Calculated properties

- ordered CdSe0.5Te0.5 (P-4m2, tetragonal), (001) in-plane biaxial strain of -1.6%: PBE+SOC average volume per atom 32.2 Å³ per atom